- ZnInGaO4 in No. 160, Sb incorporated on the Zn sublattice, ordered model, q = +3, n_def = 1×10²⁰ cm⁻³, without phonon-carrier scattering: r2SCAN + T-matrix and Boltzmann transport (remark: this method missed its lab check on dopants that give free carriers; the defect's scattering is probably a little low; the real, disordered material conducts heat much less well) mean phonon-defect scattering rate (0.5 THz) 0.052 ns⁻¹
- wurtzite ZnO in P63mc, interstitial Ni, charge +2, 2 unpaired electrons, no free-carrier scattering, 1e20 defects/cm³: PBEsol (partly with r2SCAN force constants) + T-matrix and Boltzmann transport (remark: the same calculation in r2SCAN missed its lab check on dopants that give free carriers; the defect's scattering is probably a little low; leaves out scattering by the defect's spin or reorientation) mean phonon-defect scattering rate (1.5 THz) 5.0 ns⁻¹, mean phonon-defect scattering rate (2 THz) 47 ns⁻¹, mean phonon-defect scattering rate (3 THz) 84 ns⁻¹, mean phonon-defect scattering rate (4 THz) 89 ns⁻¹
- wurtzite AlN, Ru incorporated on the Al sublattice, charge state -2, 3 unpaired electrons, free-carrier scattering neglected, defect concentration 1 × 10²⁰ cm⁻³: HSE06 (partly with r2SCAN force constants) + T-matrix and Boltzmann transport (remark: the same calculation in r2SCAN missed its lab check on dopants that give free carriers; the defect's scattering is probably a little low; leaves out scattering by the defect's spin or reorientation) mean phonon-defect scattering rate (2 THz) 5.2 ns⁻¹, mean phonon-defect scattering rate (3 THz) 500 ns⁻¹, mean phonon-defect scattering rate (4 THz) 58 ns⁻¹, mean phonon-defect scattering rate (6 THz) 120 ns⁻¹, mean phonon-defect scattering rate (8 THz) 160 ns⁻¹, mean phonon-defect scattering rate (12 THz) 160 ns⁻¹